At the r²SCAN+rVV10 level, the etch step (*O)3Si(OH) + HF(g) + HF(g) → (*O)2SiF(OH) + *OH + HF(g) (HF breaking the Si-O back bond, with a second HF as the proton's relay) on α-quartz SiO2(10-10) with 7.6 vicinal silanols per nm² (1.31 nm² cell) (remark: not checked against measurements) shows a co-adsorption energy of the two reactant molecules (negative if bound) of -1.18 eV, a ΔE (separated reactants → separated products) of 1.32 eV, a rxn energy (sep. reactants → sep. products, best site found) of -0.46 eV and an E(adsorbed products) − E(separated reactants) of 0.51 eV.

According to RPBE//r²SCAN+rVV10, the etch step (*N)2(*NH)SiCl + HF(g) + HF(g) → (*N)(*NH)SiClF + *NH + HF(g) (HF breaking the Si-N back bond (to *N), with a second HF as the proton's relay) on β-Si3N4(0001) at surface densities of 6.0 Cl nm⁻² and 6.0 NH nm⁻² (simulation cell of 1.50 nm²) (remark: not checked against measurements) has a co-adsorption energy of the two reactant molecules (negative if bound) of -0.14 eV, a ΔE (separated reactants → separated products) of 0.63 eV, a rxn energy (sep. reactants → sep. products, best site found) of 0.28 eV and an E(adsorbed products) − E(separated reactants) of 0.57 eV.